{"formula": "TiMn₃C", "sg": "P4/nmm", "xc": "r2SCAN", "volume [Å³/atom]": 12.5}
{"formula": "Pd3Hg5Te", "sg": "P-4m2", "xc": "r²SCAN+rVV10", "volume [Å³/atom]": 22.1}